First-principles data

Calculations on Ca2SeTe in R3m with DFT-r2SCAN yield a ΔHf of -1.81 eV/atom.

With DFT-PBE, we obtain for ZrSiGeO6 in P2 a ΔHf of -2.54 eV/atom.